Computed values

| formula | symmetry | case | method | remark | result |
|---|---|---|---|---|---|
| tetragonal MgLaRhSi2 (100) surface | I-4m2, tetragonal | 8.2 Å film | r²SCAN+SOC | - | work function φ 3.5 eV |
| Na4Li4HfSnO8 | P-1 | - | r²SCAN | - | volumetric mass density 4.267 g/cm3; average nearest-neighbour interatomic distance 2.036 Å; lattice parameter a 5.693 Å; unit cell dimension b 6.335 Å; c lattice constant 6.369 Å; mean nearest-neighbour (NN) distance of hafnium for a coordination number of 6 2.104 Å |
| rhombohedral Sc4AgCu2Al | R-3m, rhombohedral | neutral vacancy on the aluminum sublattice, 32-atom cell, from the pure elements | r²SCAN+SOC | doubtful: it includes the strain energy of another functional's geometry | defect formation energy 1.8 eV |
| CuZr2Sb3 | P-4m2 | neutral Sb vacancy (8-fold site), 24-atom cell | LDA | - | density of states N(E) averaged over approximately E_F ± 0.4 eV 0.631 states/eV per atom |
| monoclinic Y3Sc2AlN6 | C2/m, monoclinic | - | LDA | doubtful: it includes the strain energy of another functional's geometry | ΔE_f -2.0 eV per atom |
| tetragonal Ag9Ga2Sn | P4/mmm, tetragonal | neutral vacancy on the gallium sublattice, 24-atom cell | r²SCAN | doubtful | density of states N(E) averaged over approximately E_F ± 0.4 eV 0.314 states/eV per atom |
| trigonal Fe2Co (10-10) surface | P-3m1, trigonal | 6.9 Å film | PBEsol | - | work function φ 4.5 eV |
| Cd5STe2Se2 | C2/m | - | MACE-MPA-0 (machine-learned potential) | - | G_VRH 20.98 GPa; polycrystalline Young's modulus (Hill) 54.52 GPa; ω_max(Γ) of the simulation cell 203.0 cm-1; ν (Hill average) 0.300; polycrystalline P-wave velocity 3.329 km s⁻¹; polycrystalline transverse sound velocity 1.780 km s⁻¹ |